Computed values

HSE06 hybrid DFT gives CuZn5 [No. 155] (remark: without LO-TO splitting) a highest zone-center phonon of 218 cm-1.